formula & theory & ΔEf [eV per atom] \\
\hline
half-Heusler HfNiSi & PET-OMat-S (machine-learned potential) & -0.81 \\